At the HSE06 level, W_Ti in rutile (TiO2) (charge +1, spin 1/2, about D2h symmetry, nucleus: Ti with 6 O at 1.93 to 1.99 Å, 2.98 Å from the atom with the most spin, mean of 2 alike) (remark: hardly checked against measurements for such a metal) shows an isotropic ⁴⁷Ti hyperfine coupling a of -8.22 MHz and an axial ⁴⁷Ti hyperfine coupling b (A∥ = a + 2b) of -0.22 MHz.